With DFT (PBEsol), we obtain for GaAl3Sb4 (Pmm2) (at 2 GPa) (remark: doubtful) a density of states within about 0.2 eV of the Fermi level of 0.514 states/eV per atom.
With DFT (PBEsol), we obtain for VSiC2 (P3m1) (remark: doubtful) a density of states within about 0.2 eV of the Fermi level of 0.235 states/eV per atom.
Calculations on hafnium vanadium niobium nitride (HfV<sub>2</sub>Nb<sub>2</sub>N<sub>5</sub>) (R3m) with DFT-LDA yield a density of states within about 0.2 eV of the Fermi level of 0.609 states/eV per atom.
With r2SCAN meta-GGA, we obtain for GeBiGaSe<sub>4</sub> (I-4m2) (using the GeBiSbSe<sub>4</sub> cell parameters) (remark: doubtful) a density of states within about 0.2 eV of the Fermi level of 0.146 states/eV per atom.
With DFT (PBEsol), we obtain for Cu<sub>2</sub>NiAg intermetallic (F-43m) (P = 10 GPa) a density of states within about 0.2 eV of the Fermi level of 0.417 states/eV per atom and a mean Fermi velocity of 6.261 10⁵ m/s.
Calculations on LuCu<sub>2</sub>In intermetallic (Fm-3m) (using the LuAu<sub>2</sub>In cell parameters) with DFT (PBEsol) yield a density of states within about 0.2 eV of the Fermi level of 0.424 states/eV per atom and a mean Fermi velocity of 7.227 10⁵ m/s.
Calculations on Zr<sub>2</sub>CSn MAX phase (P6<sub>3</sub>/mmc) with DFT (PBE) yield a density of states within about 0.2 eV of the Fermi level of 0.403 states/eV per atom.
Calculations on FePSe<sub>3</sub> (R-3) (-1.5% biaxial strain in (0001), no Poisson relaxation) with DFT (PBEsol) (remark: doubtful) yield a density of states within about 0.2 eV of the Fermi level of 0.506 states/eV per atom.
Calculations on LaPd<sub>5</sub> intermetallic (P6/mmm) with DFT-LDA (remark: doubtful: the average over energy may be far from the value at the Fermi level itself, and can even change the other way) yield a density of states within about 0.2 eV of the Fermi level of 0.804 states/eV per atom.
With DFT-LDA, we obtain for titanium nickel silicide (TiNiSi<sub>4</sub>) (P4/mmm) (using the CoNiSi<sub>4</sub> cell parameters) a density of states within about 0.2 eV of the Fermi level of 0.363 states/eV per atom.
Calculations on hafnium zirconium nitride (HfZr<sub>3</sub>N<sub>4</sub>) (R-3m) (using the HfTi<sub>3</sub>N<sub>4</sub> cell parameters) with PW91 yield a density of states within about 0.2 eV of the Fermi level of 0.260 states/eV per atom.
With DFT (PBEsol), we obtain for ordered W₀.₅Mo₀.₅PBr (P6̄m2, No. 187) (in the unit cell of WMoP₂Cl₂) a density of states within about 0.2 eV of the Fermi level of 0.763 states/eV per atom.
With DFT (PBE), we obtain for FePtNi<sub>2</sub> intermetallic (R-3m) (uniaxially strained by +1% along [0001]) a density of states within about 0.2 eV of the Fermi level of 1.022 states/eV per atom, a mean Fermi velocity of 3.367 10⁵ m/s, a spin polarisation near the Fermi level of -63.49 % and a largest spin moment on one atom of 2.712 μB.
With revPBE, we obtain for copper tin germanide (Cu<sub>6</sub>SnGe) (Pmm2) a density of states within about 0.2 eV of the Fermi level of 0.273 states/eV per atom.
With r2SCAN meta-GGA, we obtain for Si-II a density of states within about 0.2 eV of the Fermi level of 0.333 states/eV per atom and a mean Fermi velocity of 13.38 10⁵ m/s.
Calculations on Ru3Ga4 (C2/m) (-1% biaxial strain in the (100) plane) with r2SCAN meta-GGA yield a density of states within about 0.2 eV of the Fermi level of 0.698 states/eV per atom.
With vdW-DF-cx, we obtain for Ni2GeSi (Pmn21) (-0.75% uniaxial strain along [001]) a density of states within about 0.2 eV of the Fermi level of 0.280 states/eV per atom.
With r2SCAN meta-GGA, we obtain for WReO6 (P4/mmm) a density of states within about 0.2 eV of the Fermi level of 0.165 states/eV per atom.
Calculations on Cr2TiS4 (C2/m) (-1% uniaxial strain along [001]) with DFT (PBEsol) yield a density of states within about 0.2 eV of the Fermi level of 0.517 states/eV per atom, a spin polarisation near the Fermi level of 26.59 %, a largest spin moment on one atom of 2.393 μB, an energy relative to the unstrained cell of 0.596 meV/atom and a uniaxial stress, positive in tension of -1.216 GPa.
With DFT (PBEsol), we obtain for cobalt silicide (Co<sub>2</sub>Si) (P6<sub>3</sub>/mmc) (P = 6 GPa) a density of states within about 0.2 eV of the Fermi level of 0.854 states/eV per atom.
With WC, we obtain for nickel oxide (NiO) (Fm-3m) (+2.4% biaxial strain in (001), no Poisson relaxation) (remark: not the ground state; doubtful) a density of states within about 0.2 eV of the Fermi level of 0.550 states/eV per atom, a mean Fermi velocity of 2.688 10⁵ m/s and a largest spin moment on one atom of 1.470 μB. As measured, unstrained NiO (Fm-3m) has an ordered moment of 1.9 μB (for Ni).
With r2SCAN meta-GGA, we obtain for Sb<sub>2</sub>AlP<sub>2</sub>As (P3m1) (using the In<sub>2</sub>AlP<sub>2</sub>As cell parameters) a density of states within about 0.2 eV of the Fermi level of 0.532 states/eV per atom.
Calculations on BaCa<sub>3</sub> intermetallic (Fm-3m) (using the BaSr<sub>3</sub> cell parameters) with PBE+SOC (remark: doubtful) yield a density of states within about 0.2 eV of the Fermi level of 1.782 states/eV per atom and a mean Fermi velocity of 2.528 10⁵ m/s.
Calculations on MnNbAs2 (P-3m1) (-2% biaxial strain in the (0001) plane) with PW91 yield a density of states within about 0.2 eV of the Fermi level of 0.540 states/eV per atom, a mean Fermi velocity of 2.965 10⁵ m/s, a spin polarisation near the Fermi level of -17.92 % and a largest spin moment on one atom of 2.156 μB.
Calculations on CsCl-type RuZr with WC yield a density of states within about 0.2 eV of the Fermi level of 0.299 states/eV per atom and a mean Fermi velocity of 6.347 10⁵ m/s.
Calculations on copper indium oxide (CuInO<sub>2</sub>) (P-6m2) (using the CuScO<sub>2</sub> cell parameters) with PW91 yield a density of states within about 0.2 eV of the Fermi level of 0.476 states/eV per atom, a mean Fermi velocity of 2.497 10⁵ m/s and a largest spin moment on one atom of 0.023 μB.
Calculations on Fe<sub>3</sub>Ni<sub>5</sub> intermetallic (Pmm2) with DFT (PBE) yield a density of states within about 0.2 eV of the Fermi level of 0.994 states/eV per atom, a spin polarisation near the Fermi level of -64.86 % and a largest spin moment on one atom of 2.667 μB.
Calculations on K2NiF4-type Sr<sub>2</sub>RuO<sub>4</sub> (biaxial ε<sub>∥</sub> = -2.4%, (001) plane) with DFT (PBEsol) yield a density of states within about 0.2 eV of the Fermi level of 0.417 states/eV per atom.
Calculations on cubic Laves phase SrAl<sub>2</sub> with PBEsol+SOC yield a density of states within about 0.2 eV of the Fermi level of 0.510 states/eV per atom.
Calculations on GeSb<sub>2</sub>SeTe<sub>3</sub> (R3m) (biaxial ε<sub>∥</sub> = +1.6%, (0001) plane) with DFT (PBE) (remark: doubtful) yield a density of states within about 0.2 eV of the Fermi level of 0.304 states/eV per atom.
With WC, we obtain for titanium tantalum niobium carbide (TiTa<sub>3</sub>NbC<sub>5</sub>) (Imm2) (uniaxially strained by +1.5% along [001]) a density of states within about 0.2 eV of the Fermi level of 0.315 states/eV per atom.
Calculations on L12 NiAu3 (Pm-3m) with SCAN (remark: doubtful) yield a density of states within about 0.2 eV of the Fermi level of 0.653 states/eV per atom and a mean Fermi velocity of 5.004 10⁵ m/s.